Calculated properties

Task: estimate the r²SCAN result for ordered Sn₀.₃Si₀.₇ (I4̄m2, no. 119) (uniaxially strained by +3% along [110]).
Answer: lowest optical phonon at the zone centre (negative if imaginary) 40.53 cm⁻¹